DFT results

When the sublimation Ta2(NEt2)4Cl6(s) → Ta2(NEt2)4Cl6(g) (molecular crystal, space group P-1, 2 formula units per primitive cell) is calculated with PBE0-D4//rev-vdW-DF2 (remark: the same calculation in rev-vdW-DF2 missed its lab check on differences between like compounds), the sublimation energy excluding zero-point and thermal contributions is 149.6 kJ mol⁻¹, the enthalpy of sublimation at 298 K, estimated as the static sublimation energy minus 2RT is 144.6 kJ mol⁻¹ and the D4 dispersion contribution to the static sublimation energy is 159.0 kJ mol⁻¹. When the reaction W2(O2CCF3)4(cr) = W2(O2CCF3)4(g) (molecules joined by long bonds, space group P-1, 1 formula unit per primitive cell, hypothetical packing copied from the Mo analogue) is calculated with r2SCAN+rVV10//rev-vdW-DF2 (remark: the same calculation in rev-vdW-DF2 missed its lab check on differences between like compounds), the sublimation energy excluding zero-point and thermal contributions is 171.7 kJ mol⁻¹ and the sublimation enthalpy ΔH_sub at 298 K is 165.0 kJ mol⁻¹. When solid Ti(C5Me5)(C3H3N2)Cl2 (C3H3N2 has SMILES c1cn[n-]c1) (molecular crystal, space group P21/c, 4 formula units per primitive cell) is calculated with r2SCAN-D4//rev-vdW-DF2 (remark: the same calculation in rev-vdW-DF2 missed its lab check on differences between like compounds), the sublimation energy excluding zero-point and thermal contributions is 114.1 kJ mol⁻¹, the enthalpy of sublimation at 298 K, estimated as the static sublimation energy minus 2RT is 109.1 kJ mol⁻¹ and the D4 dispersion contribution to the static sublimation energy is 66.4 kJ mol⁻¹. We ran PBE0-D4//rev-vdW-DF2 on the sublimation 1/2 Al2(tBu)2(NEtMe)2Cl2(s) → AlC7ClH17N(g) (molecular crystal, space group P-421c, 4 formula units per primitive cell) (remark: the same calculation in rev-vdW-DF2 missed its lab check on differences between like compounds) and found that its sublimation energy excluding zero-point and thermal contributions is 180.2 kJ mol⁻¹ and its enthalpy of sublimation at 298 K, estimated as the static sublimation energy minus 2RT is 175.3 kJ mol⁻¹. We ran rev-vdW-DF2 on solid Ga(C10H18N3)H2 (C10H18N3 has SMILES CN(C)Cc1ccc(CN(C)C)[n-]1) (molecular crystal, space group P21/c, 4 formula units per primitive cell, hypothetical packing copied from the Al analogue) (remark: this method missed its lab check on differences between like compounds; this functional's sublimation energies depend on the pseudopotentials) and found that its sublimation energy excluding zero-point and thermal contributions is 95.7 kJ mol⁻¹, its enthalpy of sublimation at 298 K, estimated as the static sublimation energy minus 2RT is 90.7 kJ mol⁻¹, its energy required to separate the crystal into isolated molecules frozen at their crystal geometry is 99.2 kJ mol⁻¹ and its molecular relaxation energy (gas-phase minimum minus isolated molecule at its crystal geometry) is -3.5 kJ mol⁻¹. We ran r2SCAN-D4//rev-vdW-DF2 on solid Zn(C11H22N2PS2)2 (C11H22N2PS2 has SMILES CC(C)P([S-])(=NC(=S)N1CCCC1)C(C)C) (molecular crystal, space group P21/c, 4 formula units per primitive cell, an ordered model of a disordered crystal) (remark: the same calculation in rev-vdW-DF2 missed its lab check on differences between like compounds) and found that its sublimation energy excluding zero-point and thermal contributions is 186.4 kJ mol⁻¹, its enthalpy of sublimation at 298 K, estimated as the static sublimation energy minus 2RT is 181.4 kJ mol⁻¹ and its D4 dispersion contribution to the static sublimation energy is 124.3 kJ mol⁻¹. When solid Sn(C10H22Se2)Cl4 (C10H22Se2 has SMILES CCCC[Se]CC[Se]CCCC) (molecular crystal, space group C2/c, 2 formula units per primitive cell) is calculated with PBE0-D4//rev-vdW-DF2 (remark: the same calculation in rev-vdW-DF2 missed its lab check on differences between like compounds), the sublimation energy excluding zero-point and thermal contributions is 169.3 kJ mol⁻¹, the sublimation enthalpy ΔH_sub at 298 K is 165.0 kJ mol⁻¹ and the D4 dispersion contribution to the static sublimation energy is 137.5 kJ mol⁻¹. We ran rev-vdW-DF2 on solid Zn(tmeda)(C3H9SeSi)2 (C3H9SeSi has SMILES C[Si](C)(C)[Se-]) (molecular crystal, space group P21/c, 4 formula units per primitive cell, an ordered model of a disordered crystal) (remark: this method missed its lab check on differences between like compounds; this functional's sublimation energies depend on the pseudopotentials) and found that its sublimation energy excluding zero-point and thermal contributions is 139.5 kJ mol⁻¹, its enthalpy of sublimation at 298 K, estimated as the static sublimation energy minus 2RT is 134.6 kJ mol⁻¹, its energy required to separate the crystal into isolated molecules frozen at their crystal geometry is 147.5 kJ mol⁻¹ and its molecular relaxation energy (gas-phase minimum minus isolated molecule at its crystal geometry) is -7.9 kJ mol⁻¹. When solid Co(C8H5F3NO)3 (C8H5F3NO has SMILES [O-]C(=Cc1ccccn1)C(F)(F)F) (molecular crystal, space group P21/c, 4 formula units per primitive cell) is calculated with PBE0-D4//rev-vdW-DF2 (remark: the same calculation in rev-vdW-DF2 missed its lab check on differences between like compounds), the sublimation energy excluding zero-point and thermal contributions is 150.8 kJ mol⁻¹, the enthalpy of sublimation at 298 K, estimated as the static sublimation energy minus 2RT is 145.9 kJ mol⁻¹ and the D4 dispersion contribution to the static sublimation energy is 155.1 kJ mol⁻¹. We ran rev-vdW-DF2 on solid Sn(C5H11)2Cl2 (C5H11 has SMILES [CH2-]CCCC) (molecular crystal, space group P212121, 4 formula units per primitive cell, an ordered model of a disordered crystal) (remark: this method missed its lab check on differences between like compounds; this functional's sublimation energies depend on the pseudopotentials) and found that its sublimation energy excluding zero-point and thermal contributions is 127.5 kJ mol⁻¹, its enthalpy of sublimation at 298 K, estimated as the static sublimation energy minus 2RT is 122.6 kJ mol⁻¹, its energy required to separate the crystal into isolated molecules frozen at their crystal geometry is 165.3 kJ mol⁻¹ and its molecular relaxation energy (gas-phase minimum minus isolated molecule at its crystal geometry) is -37.8 kJ mol⁻¹. When solid Ga(C7H11N2)(Me)2 (C7H11N2 has SMILES CN(C)Cc1ccc[n-]1) (molecular crystal, space group P21/c, 4 formula units per primitive cell, hypothetical packing copied from the Al analogue) is calculated with rev-vdW-DF2 (remark: this method missed its lab check on differences between like compounds; this functional's sublimation energies depend on the pseudopotentials), the sublimation energy excluding zero-point and thermal contributions is 94.9 kJ mol⁻¹, the enthalpy of sublimation at 298 K, estimated as the static sublimation energy minus 2RT is 89.9 kJ mol⁻¹, the energy required to separate the crystal into isolated molecules frozen at their crystal geometry is 97.5 kJ mol⁻¹ and the molecular relaxation energy (gas-phase minimum minus isolated molecule at its crystal geometry) is -2.7 kJ mol⁻¹. We ran r2SCAN+rVV10//rev-vdW-DF2 on solid In(C17H30N3)(Me)2 (C17H30N3 has SMILES C1CCC(N=C([N-]C2CCCCC2)N2CCCC2)CC1) (molecular crystal, space group Pbcn, 4 formula units per primitive cell, hypothetical packing copied from the Al analogue) (remark: the same calculation in rev-vdW-DF2 missed its lab check on differences between like compounds; the real compound may be bridged, and far less volatile) and found that its sublimation energy excluding zero-point and thermal contributions is 154.4 kJ mol⁻¹ and its enthalpy of sublimation at 298 K, estimated as the static sublimation energy minus 2RT is 149.4 kJ mol⁻¹.